Simulation summary

the gas-phase reaction ZnH(NEtMe) → Zn(NEtMe) + H was studied in PBE0-D3(BJ), where its R(Zn-H_LG) in the reactant, LG = leaving group equals 1.503 Å, its Wiberg-Mayer bond order to the leaving group (total) equals 0.64, its relaxed force constant of the dissociating bond equals 238 N/m, its total Bader charge of the departing ligand in the reactant complex equals -0.33 e and its non-ZPE-corrected dissociation energy to fragments in their unrelaxed geometries equals 346 kJ mol⁻¹.